HSE06 on r2SCAN geometries predicts that an O atom (of a hydroxyl; neighbours Zn at 1.97 Å (which has 4 O), Zn at 2.15 Å (5 O), Ga at 2.18 Å (6 O); H at 0.983 Å; 0.98 Å from the defect) at interstitial H (charge -1; as a hydroxyl; nearest metals Zn at 2.5 Å, Ga at 2.6 Å, Ga at 2.6 Å, Zn at 2.7 Å and In at 3.0 Å) in amorphous InGaZnO4 (remark: such values missed their lab check; a learned potential made the glass; it may ionize in a larger cell; metals trap two of the electrons, and in HSE06 such forms are almost never as stable as charge +1; includes a lasting rearrangement of the glass) has a nuclear quadrupole coupling constant C_Q of ¹⁷O of -4.66 MHz and a quadrupole asymmetry parameter η of 0.79.